First-principles data

[GGA-PBEsol] Ga₃Al₂Sb₅ (No. 44), (100) surface plane, thickness t = 6.5 Å: surface energy per unit area = 0.62 J/m2
[GGA-PBE] In₃Ga₃As₂Sb₄ (No. 8): formation energy = -0.16 eV per atom
[DFT-LDA] ZrSnS₄ (No. 156), N at the S position (site 3 of 8), 1 out of 24 (remark: doubtful: it includes the strain energy of another functional's geometry): ΔE_sub = 2.70 eV
[DFT-LDA] inverse spinel Mg2SnO4 (Imma): computed width of the largest electronic gap close to EF = 2.451 eV, computed energy of the lowest unoccupied state relative to the highest occupied state = 2.451 eV
[GGA-PBEsol] MgZn₃S₄ (No. 31): V/N = 20.0 Å³/atom
[DFT-LDA] Cs₂NaScF₆ (No. 225), (110) surface plane, thickness t = 6.1 Å: average nearest-neighbour interatomic distance = 2.170 angstrom, height difference between the highest and lowest nuclei in the film = 5.440 angstrom, shortest interatomic distance = 1.921 angstrom
[DFT-LDA] InGaZnO₄ (No. 160), (112̄0) surface plane, thickness t = 6.7 Å: VBM depth below vacuum = 6.69 eV
[r²SCAN] ferruccite (NaBF₄) (No. 63), (001) surface plane, thickness t = 3.5 Å: electron affinity (EA) = 1.03 eV
[r²SCAN] W₄Mo (No. 12), (110) surface plane, thickness t = 8.5 Å (remark: doubtful: it includes the strain energy of another functional's geometry): surface energy per unit area = 3.73 J/m2
[DFT-LDA] LaBiScAlO₆ (No. 146): V/N = 11.7 Å³/atom
[GGA-PBEsol] Sn₃Ge₂ (No. 8): a-axis lattice constant = 7.622 angstrom, unit-cell parameter b = 4.401 angstrom, unit-cell edge length c = 18.03 angstrom
[DFT-LDA] BiSb3Se2Te4, sheet: electron affinity (EA) = 4.39 eV
[GGA-PBE] SrCuO2 (Cmcm), (001) surface, 4.0 Å film: surface energy per unit area = 0.76 J/m2
[GGA-PBE] L10 FePt (P4/mmm), (101) surface, 17.5 Å film: magnetization M = 1.66 μB per atom
[GGA-PBE] Mg4GeSiO8 (P3m1), neutral Mg vacancy (site 1 of 2), 28-atom cell, from the pure elements: defect formation energy = 8.29 eV
[PET-OMAD-S (machine-learned potential)] Ni₂AgSn (No. 225), (110) surface plane, thickness t = 6.5 Å: surface energy per unit area = 1.26 J/m2
[GGA-PBE] Ni₃S₂ (No. 155), (101̄1) surface plane, thickness t = 4.1 Å: surface energy per unit area = 0.72 J/m2
[r²SCAN] Cd₄S₂TeSe (No. 6) (remark: doubtful): reciprocal of the direction-averaged inverse hole effective mass = 0.535 m_e
[GGA-PBE] Pb₂Sn₄S₃Se₃ (No. 6), neutral Sn vacancy (site 1 of 4), 24-atom supercell: average outward displacement of the defect's nearest neighbors = 0.087 angstrom, largest displacement of a host atom = 0.304 angstrom
[HSE06@PBE] RbLuSe₂ (No. 166), (112̄0) surface plane, thickness t = 8.3 Å: electron affinity (EA) = 2.03 eV
[PBE+D3(BJ)] Al2NP (R3m): Hill shear modulus = 50.21 GPa, Hill-averaged Young's modulus = 131.7 GPa, C11 = 178.1 GPa, C12 = 83.19 GPa, C13 = 63.35 GPa
[r²SCAN] TaMoN₂ (No. 164), (101̄0) surface plane, thickness t = 7.4 Å: density of states within about 0.2 eV of the Fermi energy = 0.404 states/eV per atom
[LAK] GeSiO4 (Pmmm) (remark: doubtful: it includes the strain energy of another functional's geometry): formation energy = -2.30 eV per atom
[PBE+D3(BJ)] NbW₃S₇Se (No. 156), neutral Se-on-S antisite defect (site 2 of 7), 36-atom supercell: density of states within about 0.4 eV of the Fermi energy = 0.192 states/eV per atom
[GGA-PBEsol] Li₄TaBiV₂O₁₂ (No. 146): formation energy = -2.14 eV per atom
[GGA-PBE] LiSi₂N₃, (110) surface slab, slab thickness of about 9 Å, surface indexed in the ordered cell: a-axis lattice constant = 4.812 angstrom, unit-cell parameter b = 5.344 angstrom, average nearest-neighbour interatomic distance = 1.748 angstrom, out-of-plane distance between the outermost atoms = 7.844 angstrom
[GGA-PBEsol] Sn₃Ge₃N₈ (No. 6) (remark: doubtful): formation energy = 0.09 eV per atom
[GGA-PBEsol] Ag3Zn, (111) film, about 9 Å thick, with Sn for the outermost Ag: average nearest-neighbour interatomic distance = 2.765 angstrom, out-of-plane distance between the outermost atoms = 7.536 angstrom, minimum distance d_min from a substitution site to any atom in the rest of the slab = 2.863 angstrom
[GGA-PBE] Cu, (0001) surface slab, around 15 Å in thickness: a-axis lattice constant = 2.578 angstrom, average nearest-neighbour interatomic distance = 2.554 angstrom, out-of-plane distance between the outermost atoms = 12.49 angstrom
[SCAN] pyrochroite H₂MnO₂ (No. 164) (remark: not the ground state): maximum spin magnetic moment on a single atom = 4.472 μ_B [experiment: ordered moment 4.9 μB (trigonal, for Mn, 4.2 K)]
[GGA-PBEsol] Cd₂PbHg₃S₃Se₃ (No. 157) (remark: doubtful): reciprocal of the direction-averaged inverse hole effective mass = 0.199 m_e
[GGA-PBEsol] MgZnO₂ (No. 166), neutral Zn vacancy, in-plane biaxial strain of -1.5%, (0001) orientation (pseudocubic {111}), 28-atom simulation cell, elemental phases as reference: defect formation energy = 4.92 eV